## (100) NaIn3 surface (Pnma, orthorhombic)
DFT (r2SCAN) results
E_vac − E_F: 3.2 eV

## (100) PbSn2 surface (C2/m, monoclinic)
DFT (r2SCAN) results
E_vac − E_F: 4.1 eV